First-principles data

Crystal & Space group & Functional & Result \\
\hline
Ba2SrPt2 & C2/m, no. 12 & r2SCAN & magnitude of CQ(Sr) 77.4 MHz; maximum strontium nuclear quadrupole resonance (NQR) frequency 12.9 MHz \\
MnNi3Ge2 & P63/mmc & r2SCAN & magnitude of CQ(Ge) 50.6 MHz; maximum germanium nuclear quadrupole resonance (NQR) frequency 8.44 MHz \\
Ba2Fe2Ge2N & C2/m, no. 12 & r2SCAN & magnitude of CQ(N) 0.864 MHz; maximum nitrogen nuclear quadrupole resonance (NQR) frequency 0.696 MHz \\
C12H12CdCl2N2O2 & P-1, no. 2 & r²SCAN+rVV10 & magnitude of CQ(Cl) 15.6 MHz; maximum chlorine nuclear quadrupole resonance (NQR) frequency 8.11 MHz \\
MgNi2P & Pnma, no. 62 & r2SCAN & magnitude of CQ(Ni) 9.97 MHz; maximum nickel nuclear quadrupole resonance (NQR) frequency 5.14 MHz; Vzz at the P nucleus 1.70 ×10²¹ V/m²; EFG asymmetry (P) 0.95 \\
Ca2CoFeO6 & P-1, no. 2 & r²SCAN+U & magnitude of CQ(Co) 137 MHz; maximum cobalt nuclear quadrupole resonance (NQR) frequency 29.4 MHz; Vzz at the Fe nucleus 3.02 ×10²¹ V/m²; EFG asymmetry (Fe) 0.10 \\
MoIr2Zn2 & Cmmm, no. 65 & r2SCAN & magnitude of CQ(Zn) 3.76 MHz; maximum zinc nuclear quadrupole resonance (NQR) frequency 1.09 MHz \\
Ga2VI8 & C2/m, no. 12 & r²SCAN+U+rVV10 & magnitude of CQ(V) 1.03 MHz; maximum vanadium nuclear quadrupole resonance (NQR) frequency 0.220 MHz \\